When Pa-3 RuTe2(100) on I-42m Cu2HgSiTe4(001) is calculated with r2SCAN+rVV10 with HSE06 band edges, the valence band discontinuity ΔEv (positive if higher in RuTe₂) is -0.42 eV and the conduction band discontinuity ΔEc (positive if higher in RuTe₂) is -0.41 eV.

We ran HSE06 on the AlInAs₂(100) [zincblende (110)]/CdGeAs₂(110) heterojunction (remark: not checked against measurements) and found that its valence band discontinuity ΔEv (positive if higher in AlInAs₂) is -0.21 eV and its conduction band discontinuity ΔEc (positive if higher in AlInAs₂) is 0.75 eV.